First-principles data

1. InCl3 on unpassivated RuAl(110), coverage 1.00 per nm², reacted: split into InCl (on Ru) and 2 × Cl (on Al and Ru), 2 In-Cl bonds opened: rev-vdW-DF2 shortest bond from adsorbate In to surface Ru 2.63 Å